First-principles data

Crystal & Symmetry & Theory & Result \\
\hline
Pt1 Zn1 Zr1 & Pnma & r2SCAN & field gradient Vzz (Pt) 25.1 ×10²¹ V/m²; field gradient's asymmetry (Pt) 0.49 \\
IrCu2 & P-3m1 & r2SCAN & field gradient Vzz (Ir) 11.9 ×10²¹ V/m²; field gradient's asymmetry (Ir) 0.00; quadrupole coupling size (Ir) 235 MHz; highest NQR line (Ir) 117 MHz \\
Au1 Ca1 Ni1 Si2 & I-4m2 & r2SCAN & field gradient Vzz (Au) 1.69 ×10²¹ V/m²; field gradient's asymmetry (Au) 0.00; quadrupole coupling size (Au) 22.4 MHz; highest NQR line (Au) 11.2 MHz \\
Ir3 Pt1 Si4 Sr2 & P-4m2 & r2SCAN & field gradient Vzz (Pt) 4.65 ×10²¹ V/m²; field gradient's asymmetry (Pt) 0.00 \\
Y3Pt2Al9 & Immm & r2SCAN & field gradient Vzz (Pt) -6.84 ×10²¹ V/m²; field gradient's asymmetry (Pt) 0.19 \\
Au1 I2 Na1 & R-3m & r2SCAN+rVV10 & field gradient Vzz (Au) -37.4 ×10²¹ V/m²; field gradient's asymmetry (Au) 0.00 \\
Ga3 Ir1 Rh2 Zr3 & P-62m & r2SCAN & field gradient Vzz (Ir) 29.0 ×10²¹ V/m²; field gradient's asymmetry (Ir) 0.00; quadrupole coupling size (Ir) 572 MHz; highest NQR line (Ir) 286 MHz \\
Ba12Cu6Al & Im-3 & r2SCAN & field gradient Vzz (Ba) 5.16 ×10²¹ V/m²; field gradient's asymmetry (Ba) 0.90; quadrupole coupling size (Ba) 29.4 MHz; highest NQR line (Ba) 16.6 MHz; field gradient Vzz (Cu) 3.77 ×10²¹ V/m²; field gradient's asymmetry (Cu) 0.03 \\
Pd6 Pt2 V1 & Fmmm & r2SCAN & field gradient Vzz (Pt) -9.44 ×10²¹ V/m²; field gradient's asymmetry (Pt) 0.23 \\
Ir2 Pt1 & I4/mmm & r2SCAN & field gradient Vzz (Ir) -1.40 ×10²¹ V/m²; field gradient's asymmetry (Ir) 0.00; quadrupole coupling size (Ir) 27.6 MHz; highest NQR line (Ir) 13.8 MHz; field gradient Vzz (Pt) 0.40 ×10²¹ V/m²; field gradient's asymmetry (Pt) 0.00 \\
Cu1 Ge2 La1 Pt1 & P4/nmm & r2SCAN & field gradient Vzz (Pt) -4.44 ×10²¹ V/m²; field gradient's asymmetry (Pt) 0.00 \\
Ba1 Ir1 Rh1 Si2 & I-4m2 & r2SCAN & field gradient Vzz (Rh) 1.27 ×10²¹ V/m² \\
Ir2ZrGa & I4/mmm & r2SCAN & field gradient Vzz (Ir) 13.1 ×10²¹ V/m²; field gradient's asymmetry (Ir) 0.00; quadrupole coupling size (Ir) 259 MHz; highest NQR line (Ir) 130 MHz \\
Pt1 Ta2 Te6 & C2/m & r2SCAN+rVV10 & field gradient Vzz (Pt) -3.89 ×10²¹ V/m²; field gradient's asymmetry (Pt) 0.68 \\
Zr2Ir2Sn & P4/mbm & r2SCAN & field gradient Vzz (Ir) 15.4 ×10²¹ V/m²; field gradient's asymmetry (Ir) 0.99 \\
Ir1 Ni8 Pt2 & P-1 & r2SCAN & field gradient Vzz (Ir) -5.62 ×10²¹ V/m²; field gradient's asymmetry (Ir) 0.99; quadrupole coupling size (Ir) 111 MHz; highest NQR line (Ir) 63.9 MHz; field gradient Vzz (Pt) -4.72 ×10²¹ V/m²; field gradient's asymmetry (Pt) 0.56 \\
ordered Hg$_{0.5}$Cd$_{0.5}$Br$_{2}$ & P-4m2 & r2SCAN+rVV10 & field gradient Vzz (Hg) -2.22 ×10²¹ V/m²; field gradient's asymmetry (Hg) 0.00; quadrupole coupling size (Hg) 20.8 MHz; highest NQR line (Hg) 10.4 MHz; field gradient Vzz (Cd) -0.065 ×10²¹ V/m² \\
Ba3Mg4Zn4 & I-43m & r2SCAN & field gradient Vzz (Ba) -5.60 ×10²¹ V/m²; quadrupole coupling size (Ba) 32.0 MHz; highest NQR line (Ba) 16.0 MHz; field gradient Vzz (Mg) -0.45 ×10²¹ V/m² \\
La3Ir2Ge4 & C2/m & r2SCAN & field gradient Vzz (Ir) 11.8 ×10²¹ V/m²; field gradient's asymmetry (Ir) 0.49; quadrupole coupling size (Ir) 234 MHz; highest NQR line (Ir) 122 MHz \\
K1 O2 & Immm & r2SCAN & field gradient Vzz (K) 0.86 ×10²¹ V/m²; field gradient's asymmetry (K) 0.29; quadrupole coupling size (K) 1.25 MHz; highest NQR line (K) 0.636 MHz; field gradient Vzz (O) -23.7 ×10²¹ V/m²; field gradient's asymmetry (O) 0.90 \\
ScPdPtCu & I-4m2 & r2SCAN & field gradient Vzz (Pt) 22.0 ×10²¹ V/m²; field gradient's asymmetry (Pt) 0.00 \\
F6 Hg2 Sn1 & P-1 & r2SCAN+rVV10 & field gradient Vzz (Hg) -31.3 ×10²¹ V/m²; field gradient's asymmetry (Hg) 0.45; quadrupole coupling size (Hg) 293 MHz; highest NQR line (Hg) 151 MHz \\
Au1 Mo5 Ta6 & Immm & r2SCAN & field gradient Vzz (Au) 3.66 ×10²¹ V/m²; field gradient's asymmetry (Au) 0.10; quadrupole coupling size (Au) 48.5 MHz; highest NQR line (Au) 24.3 MHz \\
Ca2InOsO6 & P21/c & r2SCAN & field gradient Vzz (Os) -2.48 ×10²¹ V/m²; field gradient's asymmetry (Os) 0.88; quadrupole coupling size (Os) 51.6 MHz; highest NQR line (Os) 28.9 MHz \\
Cu1 Pt1 Ti1 & I4mm & r2SCAN & field gradient Vzz (Pt) -17.5 ×10²¹ V/m²; field gradient's asymmetry (Pt) 0.00 \\
Au2 La4 Pt5 & P2/m & r2SCAN & field gradient Vzz (Au) 37.0 ×10²¹ V/m²; field gradient's asymmetry (Au) 0.88; quadrupole coupling size (Au) 489 MHz; highest NQR line (Au) 275 MHz \\
CaYAuTe3 & C2/m & r2SCAN+rVV10 & field gradient Vzz (Au) 9.68 ×10²¹ V/m²; field gradient's asymmetry (Au) 0.69; quadrupole coupling size (Au) 128 MHz; highest NQR line (Au) 68.9 MHz \\
Au1 P1 Rb1 S2 Se1 & C2/m & r2SCAN+rVV10 & field gradient Vzz (Au) -51.8 ×10²¹ V/m²; field gradient's asymmetry (Au) 0.12 \\
Cd1 Hg1 Sr1 & P-6m2 & r2SCAN & field gradient Vzz (Hg) 39.4 ×10²¹ V/m²; field gradient's asymmetry (Hg) 0.00 \\
Au1 Ca1 Ga5 & P4/mmm & r2SCAN & field gradient Vzz (Au) 2.51 ×10²¹ V/m²; field gradient's asymmetry (Au) 0.00 \\
Ir1 Mg1 Rh4 & C2/m & r2SCAN & field gradient Vzz (Ir) -3.86 ×10²¹ V/m²; field gradient's asymmetry (Ir) 0.54 \\
B1 Pt3 & Imm2 & r2SCAN & field gradient Vzz (B) -0.30 ×10²¹ V/m² \\